First-principles data

an independent-particle absorption spectrum (r²SCAN, shifted to G0W0's gap) gives cubic NaO2Rh (Fd-3m, cubic) (gap: G0W0, wavelength: 589, thickness: 500) a calculated optical absorption edge minus bandgap of 0.12 eV, a spread of the absorption onset energy E_onset between polarisations of 0.00 eV, an optical absorption coefficient α at 589 nm of 0.00 per μm, a photovoltaic efficiency limit for an absorber thickness of 500 nm of 3.1 %, an optical constant n at 589 nm of 2.48 and a Δn at 589 nm of 0.000.
Measurements on GaPO4 (quartz type, P3121) find a refractive index of 1.603 (at 589 nm). an independent-particle absorption spectrum (r²SCAN, shifted to HSE06's gap) predicts that GaPO4 (C2) (gap: HSE06, wavelength: 589, thickness: 500) has a calculated optical absorption edge minus bandgap of 0.85 eV, a spread of the absorption onset energy E_onset between polarisations of 0.13 eV, an optical absorption coefficient α at 589 nm of 0.00 per μm, a photovoltaic efficiency limit for an absorber thickness of 500 nm of 0.0 %, an optical constant n at 589 nm of 1.47 and a Δn at 589 nm of 0.007.
an independent-particle absorption spectrum (r²SCAN+rVV10, shifted to HSE06's gap) predicts that orthorhombic C2I9La5 (Iba2, orthorhombic) (gap: HSE06, wavelength: 589, thickness: 500) has a calculated optical absorption edge minus bandgap of 0.05 eV, an optical constant n at 589 nm of 2.90 and a Δn at 589 nm of 0.614.
an independent-particle absorption spectrum (r²SCAN+rVV10, shifted to G0W0's gap) gives tetragonal Br4Cs2I2Sn (I4/mmm, tetragonal) (gap: G0W0, wavelength: 450, thickness: 500) a calculated optical absorption edge minus bandgap of 0.47 eV, an optical constant n at 450 nm of 2.03 and a Δn at 450 nm of 0.129.
an independent-particle absorption spectrum (r²SCAN, shifted to HSE06's gap) predicts that tetragonal MgN2Zr (I4_1/amd, tetragonal) (gap: HSE06, wavelength: 589, thickness: 500) has a calculated optical absorption edge minus bandgap of 1.02 eV, a spread of the absorption onset energy E_onset between polarisations of 0.18 eV, an optical absorption coefficient α at 589 nm of 0.04 per μm, a photovoltaic efficiency limit for an absorber thickness of 500 nm of 6.4 %, an optical constant n at 589 nm of 2.93 and a Δn at 589 nm of 0.089.
an independent-particle absorption spectrum (r²SCAN, shifted to HSE06's gap) gives tetragonal BaIn2Se4 (P4/nbm, tetragonal) (gap: HSE06, wavelength: 589, thickness: 500) a calculated optical absorption edge minus bandgap of 0.39 eV, a spread of the absorption onset energy E_onset between polarisations of 0.16 eV, an optical absorption coefficient α at 589 nm of 0.00 per μm, a photovoltaic efficiency limit for an absorber thickness of 500 nm of 5.1 %, an optical constant n at 589 nm of 2.56 and a Δn at 589 nm of 0.211.
an independent-particle absorption spectrum (r²SCAN, shifted to HSE06's gap) predicts that orthorhombic AgCaP (Pnma, orthorhombic) (gap: HSE06, wavelength: 589, thickness: 500) has a calculated optical absorption edge minus bandgap of 0.53 eV, a spread of the absorption onset energy E_onset between polarisations of 0.78 eV, an optical absorption coefficient α at 589 nm of 10.12 per μm and a photovoltaic efficiency limit for an absorber thickness of 500 nm of 21.7 %.
an independent-particle absorption spectrum (r²SCAN+D3, shifted to HSE06's gap) predicts that orthorhombic ordered HgI1.5Br0.5 (Pmm2, orthorhombic) (gap: HSE06, wavelength: 589, thickness: 500) has a calculated optical absorption edge minus bandgap of 0.10 eV, a spread of the absorption onset energy E_onset between polarisations of 0.45 eV, an optical absorption coefficient α at 589 nm of 1.52 per μm and a photovoltaic efficiency limit for an absorber thickness of 500 nm of 20.3 %.
an independent-particle absorption spectrum (r²SCAN, shifted to HSE06's gap) gives hexagonal PRbZn (P6_3/mmc, hexagonal) (gap: HSE06, wavelength: 589, thickness: 500) a calculated optical absorption edge minus bandgap of 0.04 eV, an optical constant n at 589 nm of 3.06 and a Δn at 589 nm of 1.094.
an independent-particle absorption spectrum (r²SCAN, shifted to HSE06's gap) predicts that TlHg2GaSe4 (I222) (gap: HSE06, wavelength: 589, thickness: 500) has a calculated optical absorption edge minus bandgap of 0.73 eV, a spread of the absorption onset energy E_onset between polarisations of 0.23 eV, an optical absorption coefficient α at 589 nm of 0.00 per μm, a photovoltaic efficiency limit for an absorber thickness of 500 nm of 8.2 %, an optical constant n at 589 nm of 2.93 and a Δn at 589 nm of 0.502.
an independent-particle absorption spectrum (r²SCAN+rVV10, shifted to HSE06's gap) predicts that rhombohedral LuNaS2 (R-3m, rhombohedral) (gap: HSE06, wavelength: 450, thickness: 500) has a calculated optical absorption edge minus bandgap of 1.08 eV, a spread of the absorption onset energy E_onset between polarisations of 0.03 eV, an optical absorption coefficient α at 450 nm of 0.00 per μm, a photovoltaic efficiency limit for an absorber thickness of 500 nm of 0.0 %, an optical constant n at 450 nm of 2.41 and a Δn at 450 nm of 0.163.
an independent-particle absorption spectrum (r²SCAN, shifted to HSE06's gap) predicts that K2NiF4-type Ba2O4Pb (gap: HSE06, wavelength: 589, thickness: 500) has a calculated optical absorption edge minus bandgap of 0.70 eV, a spread of the absorption onset energy E_onset between polarisations of 0.02 eV, an optical absorption coefficient α at 589 nm of 0.00 per μm, a photovoltaic efficiency limit for an absorber thickness of 500 nm of 2.4 %, an optical constant n at 589 nm of 2.17 and a Δn at 589 nm of 0.102.
DFT (r2SCAN) predicts that tetragonal CrLaO4 (I4_1/amd, tetragonal) (gap: own, wavelength: 589, thickness: 500) has a calculated optical absorption edge minus bandgap of 1.63 eV, a calculated Kane energy E_P of the lowest direct interband transition of 0.00 eV, an optical absorption coefficient α at 589 nm of 5.75 per μm and a photovoltaic efficiency limit for an absorber thickness of 500 nm of 0.5 %.
an independent-particle absorption spectrum (r²SCAN, shifted to HSE06's gap) gives hexagonal ordered Na2.5Li0.5Sb (P-6m2, hexagonal) (gap: HSE06, wavelength: 808, thickness: 500) a calculated optical absorption edge minus bandgap of 0.11 eV, an optical constant n at 808 nm of 3.06 and a Δn at 808 nm of 0.168.
an independent-particle absorption spectrum (r²SCAN+rVV10, shifted to HSE06's gap) predicts that tetragonal BiBrO2Pb (P4/mmm, tetragonal) (gap: HSE06, wavelength: 589, thickness: 500) has a calculated optical absorption edge minus bandgap of 1.88 eV, a spread of the absorption onset energy E_onset between polarisations of 0.18 eV, an optical absorption coefficient α at 589 nm of 0.01 per μm, a photovoltaic efficiency limit for an absorber thickness of 500 nm of 1.8 %, an optical constant n at 589 nm of 2.51 and a Δn at 589 nm of 0.132.
an independent-particle absorption spectrum (r²SCAN+rVV10, shifted to HSE06's gap) predicts that orthorhombic Na2Pd4Pt3S8 (Immm, orthorhombic) (gap: HSE06, wavelength: 2000, thickness: 500) has a calculated optical absorption edge minus bandgap of 0.47 eV, a spread of the absorption onset energy E_onset between polarisations of 0.62 eV, an optical absorption coefficient α at 2000 nm of 0.00 per μm and a photovoltaic efficiency limit for an absorber thickness of 500 nm of 19.6 %.